Simulation summary

| Crystal | Case | Method | Remark | Core-level Hf 4f7/2 binding energy (from the vacuum level of the adsorbate-free surface, calibrated to one measured line) [eV] |
|---|---|---|---|---|
| non-crystalline HfO2 carrying 6.7 fluorine atoms per nm² of surface | surface Hf atom (bonded to 7 O, and to O of the adsorbate; 4.6 Å below the adsorbate-free surface's top heavy atom) beside reacted HCOOH (split into CHO2 (on Hf) and H (on O)), surface coverage 0.84 nm⁻² | HSE06 ΔSCF on r2SCAN+rVV10 geometries | its lab check passed, but had no case like this; one small patch, and a learned potential made the glass; the surface is metastable, as it has a lower form; its calibration, in a metal, may not carry over; other products may be lower; less sure for a transition metal in a compound | 21.70 |